DFT results

Compound  Space group  System  Theory  Remark  Plasma energy from the DMFT conductivity integrated up to 0.5 eV [eV]
MnCoGe  Pnma  double counting: fixed, bands: r2scan, kelvin: 600, wavelength: 5000  r²SCAN+DMFT at 600 K with a fixed double counting, paramagnetic, from the conductivity under 0.5 eV  -  3.26
Fe3 O5  C2/c  double counting: following, bands: pbesol, kelvin: 600, wavelength: 633  PBEsol+DMFT at 600 K with no U on the anions, paramagnetic, from the conductivity under 0.5 eV  as a metal, which may be false  1.50
Al3 Fe9 S16  P-4m2  double counting: fixed, bands: r2scan, kelvin: 600, wavelength: 5000  r²SCAN+DMFT at 600 K with no U on the anions and a fixed double counting, paramagnetic, from the conductivity under 0.5 eV  -  2.06
Co2 K1 Te2  Cmmm  double counting: fixed, bands: r2scan, kelvin: 600, wavelength: 5000  r²SCAN+DMFT at 600 K with no U on the anions and a fixed double counting, paramagnetic, from the conductivity under 0.5 eV  as a metal, which may be false  2.48
ScTi2N3  Immm  double counting: fixed, bands: r2scan, kelvin: 600, wavelength: 633  r²SCAN+DMFT at 600 K with no U on the anions and a fixed double counting, paramagnetic, from the conductivity under 0.5 eV  -  5.78
Fe3Pt7  C2/m  -  r²SCAN+DMFT at 600 K with a fixed double counting, paramagnetic, from the conductivity under 0.5 eV  -  5.57
LiNi₂O₄ spinel  -  double counting: following, bands: r2scan, kelvin: 600, wavelength: 5000  r²SCAN+DMFT at 600 K with no U on the anions, paramagnetic, from the conductivity under 0.5 eV  -  2.70
As4 Fe1 Mn4  I4/m  double counting: fixed, bands: r2scan, kelvin: 600, wavelength: 5000  r²SCAN+DMFT at 600 K with no U on the anions and a fixed double counting, paramagnetic, from the conductivity under 0.5 eV  -  3.28
As2 Fe2 Ga1  Pm  double counting: fixed, bands: r2scan, kelvin: 600, wavelength: 5000  r²SCAN+DMFT at 600 K with no U on the anions and a fixed double counting, paramagnetic, from the conductivity under 0.5 eV  -  3.44
Ba3 La1 O12 Ti4  Im-3m  double counting: following, bands: r2scan, kelvin: 600, wavelength: 5000  r²SCAN+DMFT at 600 K with no U on the anions, paramagnetic, from the conductivity under 0.5 eV  -  2.20
Ga2 Ni3 O8 Sb1  R-3m  double counting: following, bands: r2scan, kelvin: 600, wavelength: 5000  r²SCAN+DMFT at 600 K with no U on the anions, paramagnetic, from the conductivity under 0.5 eV  -  2.17
O6 Pb1 Ru2  P-31m  double counting: following, bands: r2scan, kelvin: 600, wavelength: 633  r²SCAN+DMFT at 600 K with no U on the anions, paramagnetic, from the conductivity under 0.5 eV  as a metal, which may be false  2.86